InGaZnO₄ (amorphous), reaction Ga-O + H2O → Ga-OH + H-O of one molecule with one Ga-O bond, at one 1.87 Å bond picked as typical, with the attacked Ga bonded to 5 O, and the leaving O to 1 Ga, 2 Zn and 1 In at angles of 103°, 106° and 131° to the bond, in the product; r2SCAN+rVV10 (remark: a learned potential made the glass; other bonds change too; the attacked bond doesn't fully break); Ga(attacked)–O(leaving) distance 1.93 Å; Ga–O distance (attacked atom to the molecule's O) 1.98 Å; distance of the transferred hydrogen atom from the molecule's oxygen atom 3.28 Å; separation between the departing oxygen and the hydrogen being transferred 1.04 Å
amorphous Ga2O3, reaction Ga-O + HF → Ga-F + H-O of one molecule with one Ga-O bond, at one 2.01 Å bond picked as typical, with the attacked Ga bonded to 6 O, and the leaving O to 3 Ga at angles of 107° and 131° to the bond, in the product; r2SCAN+rVV10 (remark: a learned potential made the glass; other bonds change too; the molecule falls apart with no barrier; the attacked bond doesn't fully break); Ga(attacked)–O(leaving) distance 2.39 Å; Ga–F distance (attacked atom to the molecule's F) 1.97 Å; distance of the transferred hydrogen atom from the molecule's fluorine atom 2.38 Å; separation between the departing oxygen and the hydrogen being transferred 0.99 Å